{"formula": "single Cu atom adsorbed on a pseudomorphic Rh single layer on Cu(111)", "xc": "GGA-PBEsol", "remark": "the same calculation in r2SCAN+rVV10 missed its lab check on metal adatoms; the added element's arrangement is assumed", "adsorption energy from the free atom (negative if bound) [eV]": -3.220}